PBE run on tetragonal GaAl2Sb2As in #119 finished: vt (polycrystal) = 2.697 km/s, Debye temperature derived from elastic moduli = 294.5 K
PET-OMAD-S (machine-learned potential) run on Cd2TeSe in Cm finished: vt (polycrystal) = 1.545 km/s, Debye temperature derived from elastic moduli = 164.7 K
PBE run on hexagonal CdTe finished: vt (polycrystal) = 1.555 km/s, Debye temperature derived from elastic moduli = 157.4 K; vs experiment: CdTe (F-43m): Debye temperature 162 K; CdTe (zincblende, F-43m): transverse speed of sound 1.7 km/s (300 K)
PET-OMAD-S (machine-learned potential) run on wurtzite InSb, started as wurtzite finished: vt (polycrystal) = 1.839 km/s, Debye temperature derived from elastic moduli = 188.0 K; vs experiment: InSb (F-43m): transverse speed of sound 1.91 km/s (293 K), Debye temperature 200 K (calorimetric, limit at 0 K)
PBEsol run on cubic Sc4Sb3P in #221 finished: vt (polycrystal) = 2.881 km/s, Debye temperature derived from elastic moduli = 335.8 K
PBEsol run on ZnO, +1.2% biaxial strain in the (0001) plane finished: vt (polycrystal) = 2.670 km/s, Debye temperature derived from elastic moduli = 392.1 K; vs experiment: unstrained ZnO (P63mc): Debye temperature 416 K; unstrained ZnO (ZnO structure, P63mc): transverse speed of sound 2.8 km/s (polycrystal)
LDA run on cubic La4As3P in #221 finished: vt (polycrystal) = 2.699 km/s, Debye temperature derived from elastic moduli = 295.8 K
PET-OMAD-S (machine-learned potential) run on trigonal BeZn2Cu3 in #164 finished: vt (polycrystal) = 2.085 km/s, Debye temperature derived from elastic moduli = 310.6 K
PBEsol run on FeSeS in P2/m, 1 + 1 superlattice finished: vt (polycrystal) = 4.225 km/s, Debye temperature derived from elastic moduli = 567.6 K
PBEsol run on tetragonal AlInSb2 in #115 finished: vt (polycrystal) = 2.214 km/s, Debye temperature derived from elastic moduli = 231.8 K
EAM (force field) run on L12 PdPt3 finished: vt (polycrystal) = 1.824 km/s, Debye temperature derived from elastic moduli = 249.6 K
PBEsol run on ScAlN2 in P3m1, -1.5% biaxial strain in the (0001) plane finished: vt (polycrystal) = 4.324 km/s, Debye temperature derived from elastic moduli = 629.0 K
PBEsol run on cubic TiSi3Ru4 in #229 finished: vt (polycrystal) = 4.024 km/s, Debye temperature derived from elastic moduli = 573.3 K
PET-OMAD-S (machine-learned potential) run on tetragonal Al2SbP in #115 finished: vt (polycrystal) = 3.084 km/s, Debye temperature derived from elastic moduli = 352.6 K
PBEsol run on tetragonal ZrScN2 in #123 finished: vt (polycrystal) = 5.486 km/s, Debye temperature derived from elastic moduli = 800.0 K
PBEsol run on monoclinic Na2LiCo3O6 in #12 finished: vt (polycrystal) = 4.243 km/s, Debye temperature derived from elastic moduli = 677.3 K